Within r²SCAN+rVV10, ZrCl4 adsorbed on a full inhibitor layer of (dimethylamino)trimethylsilane (bound by SiMe3(NMe2) + H* → SiC3H9* + C2H7N; 2.8 per nm²), less one molecule per cell, on amorphous SiO2 with 4.1 OH/nm² (surface cell area 1.45 nm²) (remark: not checked against measurements; one patch of a glass that a learned potential made; the slab has a lower form) is found to have an energy of molecular adsorption, with negative values meaning bound of -0.93 eV. Within PBEsol, W substituting for Al at the Σ3 (112)[1-10] symmetric tilt grain boundary in CsCl-type IrAl (one solute atom per 0.88 nm²) (remark: not checked against measurements) is found to have a ΔW_sep per solute atom (Rice-Wang), solute at the most stable site of either fracture surface, negative for embrittlement of -1.06 eV.